[r2SCAN] trigonal Cs3HF2 (P-3m1): cell volume per atom = 28.6 Å3/atom
[r2SCAN] NiCu4 (I4/m), on the lattice of TiCu4: avg. NN distance rNN = 2.578 angstrom, Ni-site bond length averaged over the 12 nearest neighbours = 2.588 angstrom